Si2Cl6 adsorbed on amorphous InGaZnO4 with 6.9 OH per nm², coverage 0.86 per nm², intact by RPBE-D3//r2SCAN+rVV10 (remark: not checked against measurements; one small patch, and a learned potential made the glass; the surface is metastable, as it has a lower form; at best metastable, as a reacted form is lower in r2SCAN+rVV10; a bond of the surface opens) -> adsorption energy (negative if bound) -0.90 eV
O3 on GaN(0001) terminated by a 3:1 mix of NH2 and NH3 on the top Ga atoms, non-dissociative adsorption, θ = 0.95 nm⁻² by ωB97M-V//r2SCAN+rVV10 (remark: not checked against measurements; the slab has an unscreened polarization field; at best metastable, as a reacted form is lower in r2SCAN+rVV10) -> adsorption energy (negative if bound) -0.08 eV
hexafluorobutadiene adsorbed on Si(111), with one CH3 on each top Si atom, non-dissociative adsorption, θ = 0.87 nm⁻² by ωB97M-V//r2SCAN+rVV10 (remark: not checked against measurements) -> adsorption energy (negative if bound) -0.37 eV
ZrCp(NMe2)3 adsorbed on dried amorphous SiO2, with strained, exposed Si and 1.4 free OH per nm², non-dissociative adsorption, θ = 0.69 nm⁻² by r2SCAN+rVV10 (remark: this method missed its lab check; partly dissociated, with a bond stretched by over 18%; one small patch, and a learned potential made the glass; the surface is metastable, as it has a lower form; at best metastable, as a reacted form is lower in r2SCAN+rVV10) -> adsorption energy (negative if bound) -3.48 eV
HNEt2 adsorbed on bare monoclinic ZrO2(-111), non-dissociative adsorption, θ = 0.75 nm⁻² by RPBE-D3//r2SCAN+rVV10 -> adsorption energy (negative if bound) -1.38 eV
aniline adsorbed on hydroxylated α-Al2O3(0001), with 15.3 bridging OH per nm², non-dissociative adsorption, θ = 0.73 nm⁻² by r2SCAN+rVV10 (remark: not checked against measurements) -> adsorption energy (negative if bound) -0.74 eV
cyclo[CH(SiCl3)CHCHCHCH] adsorbed on Si-terminated ZrSi2(021) (axes c < a < b) by rev-vdW-DF2 (remark: this method missed its lab check) -> adsorption energy (negative if bound) -1.49 eV, formation energy (against HCl(g), SiH4(g), CH4(g) and H2(g)) 1.95 eV
Al(CH3)3 adsorbed on Al/Ir-terminated IrAl(110) by r2SCAN+rVV10//rev-vdW-DF2 (remark: the same calculation in rev-vdW-DF2 missed its lab check; a bond is so stretched that an adsorbate may be little more than its pieces; some starts fell apart, so it may be short-lived) -> adsorption energy (negative if bound) -2.07 eV, formation energy (against Al(s), CH4(g) and H2(g)) 0.11 eV
Ta(N(CH3)2)5 adsorbed on the Si-terminated TaSi2(10-12) surface by r2SCAN+rVV10//rev-vdW-DF2 (remark: the same calculation in rev-vdW-DF2 missed its lab check) -> adsorption energy (negative if bound) -1.02 eV, formation energy (against Ta(s), CH4(g), NH3(g) and H2(g)) 8.62 eV
CO adsorbed on W(110) by optB88-vdW//rev-vdW-DF2 (remark: the same calculation in rev-vdW-DF2 missed its lab check) -> adsorption energy (negative if bound) -1.95 eV, formation energy (against CH4(g), H2O(g) and H2(g)) 0.69 eV
GaEt3 adsorbed on Si0.5Ge0.5(100)-(2×1), with one H on each dimer atom, non-dissociative adsorption, θ = 0.82 nm⁻² by HSE06-D3//r2SCAN+rVV10 (remark: not checked against measurements; one random arrangement of the alloy) -> adsorption energy (negative if bound) -0.80 eV
SiCl3N(CH3)2* on the Si-terminated hexagonal MoSi2(10-11) surface by optB88-vdW//rev-vdW-DF2 (remark: the same calculation in rev-vdW-DF2 missed its lab check) -> adsorption energy (negative if bound) -0.80 eV, formation energy (against CH4(g), NH3(g), SiH4(g), HCl(g) and H2(g)) -2.02 eV
benzaldehyde adsorbed on bare Mo(110), coverage 0.89 per nm², intact by r2SCAN+rVV10 (remark: this method missed its lab check) -> adsorption energy (negative if bound) -4.69 eV
CH2NH adsorbed on Ni-terminated δ-Ni2Si(100) (axes b < a < c) by optB88-vdW//rev-vdW-DF2 (remark: the same calculation in rev-vdW-DF2 missed its lab check) -> adsorption energy (negative if bound) -1.48 eV, formation energy (against CH4(g), NH3(g) and H2(g)) 0.86 eV
AlH3(N(CH3)3) adsorbed on Al/Ni-terminated NiAl(110) precovered with 3.2 CH2CHCH2 per nm², lateral cell area: 0.94 nm² by RPBE//rev-vdW-DF2 (remark: the same calculation in rev-vdW-DF2 missed its lab check on clean surfaces) -> adsorption energy (negative if bound) -0.09 eV, change in adsorption energy from the clean surface (positive if weaker) 0.97 eV
H2 adsorbed on Rh(111) already carrying 7.0 Cl adatoms per square nanometre, lateral cell area: 1.01 nm² by rev-vdW-DF2 (remark: this method missed its lab check on clean surfaces) -> adsorption energy (negative if bound) -0.02 eV